Simulation summary

* HfZrGe2Si2 [C2]: rSCAN (remark: doubtful: it includes the strain energy of another functional's geometry) formation energy -0.49 eV per atom
* Hf3PtS8 [R-3m, no. 166]: RPBE (remark: doubtful: it includes the strain energy of another functional's geometry) formation energy -1.13 eV per atom
* WMoSiN [Pmm2, no. 25]: SevenNet-0 (machine-learned potential) formation energy -0.28 eV per atom
* CoPtSi2Ge2 [R-3m]: PET-OMat-S (machine-learned potential) formation energy -0.32 eV per atom